Calculations on Hf₄Zr₃TiS₁₆ (P3̄m1) with PBE+D3(BJ) yield a formation enthalpy of -1.64 eV/atom. Calculations on Ga₃AlIn₂Sb₆ (Cm) with r²SCAN yield a mean nearest-neighbour (NN) distance of indium for a coordination number of 5 of 3.032 Å. With GGA-PBE, we obtain for a Nowotny–Juza lithium zinc nitride(110) slab (10.4 Å film) an ionization energy of 3.74 eV. Calculations on a (0001) surface slab of Ag₂In₃ (about 12 Å thick, with Sb for the outermost In) with DFT-LDA (remark: doubtful) yield an average DOS within approximately ±0.2 eV of the Fermi level of 0.457 states/eV per atom. With GGA-PBEsol, we obtain for Ge substituting for P in BaZrP2O8 (P-3m1) (1 in 6) a total spin magnetic moment of the cell of 1 μB and a max. atomic spin moment m_s of 0.406 μB. Calculations on an ultrathin sheet of niobium diselenide (P6₃/mmc) (3 layers) with DFT-LDA yield a cleavage energy E_cl of 0.37 J m⁻². Calculations on a monoclinic tungsten diphosphide(110) slab (8.7 Å film) with GGA-PBEsol yield a mean nearest-neighbour (NN) spacing of 2.365 Å, a vertical distance between the film's topmost and bottommost nuclei of 7.795 Å and a minimum distance between any two atoms of 2.180 Å. Calculations on a copper substitutional on zinc in sodium zinc antimonide (P4/nmm) (1 in 8) with PET-OMat-S (machine-learned potential) yield an energy of substitution of 0.25 eV. Measurements on SiO2 (amorphous) find an electron mass of 0.5 m_e (film, tunnelling effective mass, thermally grown thin oxide, Fowler-Nordheim tunnelling). Calculations on β-quartz silicon dioxide with GGA-PBE yield an electron effective mass m* of 0.51 m₀. Calculations on an ultrathin sheet of magnesium dichloride with GGA-PBEsol yield a mean 2D Young's modulus of 31.80 N/m. With GGA-PBEsol, we obtain for a (101̄0) surface slab of gallium(III) nitride (about 11 Å thick, with Sc for the outermost Ga) an ionization energy of 3.60 eV. With GGA-PBEsol, we obtain for a FeB-type hafnium monosilicide(001) slab (5.2 Å film) a mean nearest-neighbour (NN) spacing of 2.544 Å, a vertical distance between the film's topmost and bottommost nuclei of 4.242 Å and a minimum distance between any two atoms of 2.405 Å. Calculations on the (010) surface of Cd3ZnO4 (C2/m) (4.9 Å film) with GGA-PBE yield a mean nearest-neighbour (NN) spacing of 2.107 Å, a vertical distance between the film's topmost and bottommost nuclei of 3.247 Å and a minimum distance between any two atoms of 1.868 Å. Calculations on an α-sodium disulfide(101̄0) slab (P6̄2m) (4.4 Å film) with GGA-PBEsol (remark: doubtful: it includes the strain energy of another functional's geometry) yield a specific surface energy of 0.40 J m⁻². Experimentally, bulk MgO (Fm-3m) has a band gap of 7.8 eV (direct). Calculations on a rock-salt magnesia(001) slab (17.0 Å film) with PBEsol+D3(BJ) yield a calculated direct gap E_g,dir of 3.741 eV. In experiments on bulk Si (diamond, Fd-3m), the band gap is 1.11 eV (298 K). With HSE, we obtain for a diamond cubic silicon(111) slab (Fd3̄m) (15.7 Å film, hydrogen-capped) a calculated VBM–CBM gap of 1.51 eV. With GGA-PBEsol, we obtain for a rutile germanium oxide(001) slab (11.6 Å film) a mean nearest-neighbour (NN) spacing of 1.836 Å, a vertical distance between the film's topmost and bottommost nuclei of 10.45 Å and a minimum distance between any two atoms of 1.797 Å. Calculations on a hafnium orthosilicate(110) slab (F4̄3m) (8.8 Å film) with GGA-PBE yield a specific surface energy of 1.52 J m⁻². With MACE-MPA-0 (machine-learned potential), we obtain for Cs substituting for K in KCl (Pm-3m) (1 in 16) an energy of substitution of 0.14 eV. Calculations on a chlorine substitutional on oxygen (site 4 of 4) in LuScSi₂O₇ (C2) (1 in 21) with PBEsol0 yield a calculated widest gap in the density of states around E_F of 5.501 eV, a calculated energy gap between occupied and unoccupied states of 1.342 eV, a total spin magnetic moment of the cell of 1 μB and a max. atomic spin moment m_s of 0.512 μB. With HSE06@PBE, we obtain for InAlO₃ (P6₃/mmc) a calculated VBM–CBM gap of 3.99 eV. Calculations on BiSb₃Te₆ (Pm) with PBE+D3(BJ) yield an a of 7.456 Å, a b-axis lattice constant of 4.300 Å, a c of 10.30 Å, a mass per unit volume of 6.945 g/cc, a mean nearest-neighbour (NN) spacing of 3.030 Å and a conventional-cell β of 104.0 degrees. With GGA-PBEsol, we obtain for ScAlMgO₄ (R3m) (remark: doubtful) a harmonic average of the effective mass of holes over crystal directions of 2.017 m₀. Calculations on a neutral indium-on-aluminum antisite defect (site 2 of 2) in InGaAl₂O₆ (R3) (40-atom cell) with HSE06@PBE yield a calculated widest gap in the density of states around E_F of 4.551 eV and a calculated energy gap between occupied and unoccupied states of 4.551 eV.